formula; symmetry; case; theory; remark; unpaired electrons (charge 0); unpaired electrons (charge -1)
Ge(SO3)2; P21/c; Al on Ge's site; r2SCAN with HSE06 band edges; further charges may be stable; 1; 0.00